Calculated properties

crystal	symmetry	system	method	EA [eV]
hexagonal Be4NaSbO7(0001)	P6_3mc	Sb-terminated, with 4 O beneath, from the bulk band edges	DFT-r2SCAN	1.61